AFQMC on cohesion (against r2SCAN) gives K2Sn(NH2)6 (R-3) an AFQMC correction to the cohesive energy of 0.03 eV/atom.